DFT results

| Crystal | Case | Functional | ¹⁴N isotropic hyperfine coupling constant [MHz] | Axial part b of the ¹⁴N hyperfine interaction (A∥ = a_iso + 2b) [MHz] | e²Qq/h (¹⁴N) [MHz] | Voronoi atomic spin population ρ [electrons] |
|---|---|---|---|---|---|---|
| GaN | substitutional iron on the gallium site neighboring substitutional arsenic on the nitrogen site, charge 0, spin 5/2, about C3v symmetry, nucleus: N with 3 Ga at 1.94 Å and 1 Fe at 1.95 Å, 1.95 Å from the atom with the most spin, mean of 3 alike | DD-PBE0 on HSE06 geometries | 4.26 | 0.92 | -1.22 | 0.171 |